First-principles data

trigonal Sb2Te (0001) contact on antiperovskite Sr3BiN (100), fit 2
functional: r²SCAN+rVV10 with HSE06 band edges
remark: this method failed a lab check: a barrier's change between two metals on one substrate
n-type Schottky barrier: 0.741 eV